Computed values

r2SCAN predicts that Li2BiNpSe4 (P2/m) has a magnetisation μ0M of 0.24 T.

r2SCAN gives orthorhombic Mn2Si (Pnma) a magnetisation μ0M of 1.72 T and a spin polarization ratio at the Fermi level of -35 %.

r²SCAN+U+rVV10 gives tetragonal CrK2Cl4 (I4/mmm) a magnetisation μ0M of 0.25 T and a spin polarization ratio at the Fermi level of 100 %.

r2SCAN predicts that BaPd3Rh4O12 (Im-3) has a magnetisation μ0M of 0.11 T and a spin polarization ratio at the Fermi level of -71 %.

r2SCAN predicts that Ba5AgZn2 (I4/mcm) has a magnetisation μ0M of 0.010 T and a spin polarization ratio at the Fermi level of 11 %.

r²SCAN+U predicts that La3PuO7 (Cmcm) has a magnetisation μ0M of 0.20 T.

r²SCAN+U gives Ba2Mn2F11 (P32) a magnetisation μ0M of 0.37 T.

r²SCAN+rVV10 gives monoclinic Y2CeRb3S6 (C2/m) a magnetisation μ0M of 0.035 T.

r²SCAN+rVV10 predicts that Rb3CePu2S6 (C2/m) has a magnetisation μ0M of 0.37 T.

r2SCAN predicts that hexagonal Ga2CuPtTi2 (P-6m2) has a magnetisation μ0M of 0.21 T and a spin polarization ratio at the Fermi level of -4 %.

r2SCAN gives rhombohedral NbMn3Na4S8 (R-3m) a magnetisation μ0M of 0.53 T and a spin polarization ratio at the Fermi level of 100 %.

r2SCAN predicts that monoclinic GaPdY4 (C2/c) has a magnetisation μ0M of 0.039 T and a spin polarization ratio at the Fermi level of 30 %.

r2SCAN gives monoclinic PuU2Li3S6 (C2/m) a magnetisation μ0M of 0.50 T and a spin polarization ratio at the Fermi level of 100 %.

r2SCAN predicts that orthorhombic GaPtPdNi (Pmmm) has a magnetisation μ0M of 0.19 T and a spin polarization ratio at the Fermi level of -62 %.

r2SCAN gives tetragonal InEuN (P4/nmm) a magnetisation μ0M of 1.35 T and a spin polarization ratio at the Fermi level of 84 %.

r2SCAN gives orthorhombic Co5Mn (Cmmm) a magnetisation μ0M of 2.20 T and a spin polarization ratio at the Fermi level of -62 %.